First-principles data

Task: estimate the PBE0@PBE result for a S dopant on a F site (3-fold site) in cotunnite strontium fluoride (1 of 16 replaced).
Answer: calculated widest gap near the Fermi level 4.566 eV, calculated gap between filled and empty levels 2.712 eV, net spin moment of the cell 1 μB and largest spin moment on one atom 0.431 μB

Q: What does r2SCAN+rVV10 give for a 2D sheet of VCrO2Cl2?
A: The mean in-plane Young's modulus of the sheet is 135.2 N/m and the largest spin moment on one atom is 2.441 μB.

Q: What does DFT-LDA give for a Re dopant on a W site (site 3 of 3) in ordered W0.75Mo0.25S0.25Se1.75 (P3m1, No. 156) (1 of 9 replaced) (remark: doubtful: it includes the strain energy of another functional's geometry)?
A: The substitution energy is 1.4 eV.

Q: What does vdW-DF-cx give for a sheet of WMoTeSe3 (remark: doubtful: it includes the strain energy of another functional's geometry)?
A: The energy of mixing from WMoTe4 and WMoSe4 as such sheets is 9.939 meV/atom.

Q: What does vdW-DF-cx give for a neutral In vacancy in In (R-3m) (27-atom cell)?
A: The density of states within about 0.4 eV of the Fermi level is 0.458 states/eV per atom.

Task: estimate the PBE+D3(BJ) result for a sheet of Ta2SiS2 (R-3m) (1 layer).
Answer: mean distance to the nearest neighbour 2.503 Å, height between the outermost atoms 5.914 Å and lattice constant a 3.502 Å

Q: What does hybrid DFT (HSE06) give for the (110) surface of galena (PbS) (Fm-3m) (14.6 Å film)?
A: The calculated band gap is 0.4 eV.
Experiment gives bulk PbS (Fm-3m) a band gap of 0.41 eV (bulk).

Q: What does MS2 give for BiSbMnFeO6 (R3) (remark: doubtful: the run may have ended in a false, metastable or unconverged electronic or spin state)?
A: The magnetic moment is 0.5 μB/atom.

Q: What does r2SCAN+D3(BJ) give for a sheet of Ga2TeSe (P3m1) (4 layers) (remark: doubtful)?
A: The electron affinity is 3.7 eV.

Q: What does DFT (PBEsol) give for a neutral H interstitial in HfZrTi2O8 (Pm) (24-atom cell)?
A: The net spin moment of the cell is 1 μB and the largest spin moment on one atom is 0.268 μB.

Q: What does rev-vdW-DF2 give for a 2D sheet of GeBi2Se2Te2 (R3m, No. 160) (1-layer) (remark: doubtful)?
A: The electron affinity is 4.4 eV.

Q: What does DFT (PBE) give for Zr6CoAlGa (P-6, No. 174) (remark: doubtful: it includes the strain energy of another functional's geometry)?
A: The energy of mixing from Zr6CoAl2 and Zr6CoGa2 in the P-62m structure is -0.189 meV/atom.

Task: estimate the DFT (PBEsol) result for the (010) surface of GaAl3S6 (Cm) (3.6 Å film).
Answer: ionization potential 5.6 eV

Q: What does hybrid DFT (HSE06) give for the wurtzite zinc sulphide(10-10) surface (P63mc, No. 186) (t_film = 9.7 Å)?
A: The ionization potential is 6.5 eV.
Measurements on ZnS (phase not stated) find an ionisation energy of 7.6 eV.

Q: What does DFT (PBEsol) give for the neutral O self-interstitial in InAlO3 (R32, No. 155) (40-atom supercell)?
A: The largest shift of a host atom is 0.722 Å.

Task: estimate the DFT (PBEsol) result for the (11-20) surface of HfZrCN (R3m) (9.7 Å film).
Answer: surface energy 3.4 J/m2